Formula, Space group, Theory, Mean distance from the In site to its 6 nearest neighbours [Å]
InSbSeTe2, "C2/m, #12", r2SCAN+D3(BJ), 2.890
In4SSe5, C2/m, r²SCAN, 2.757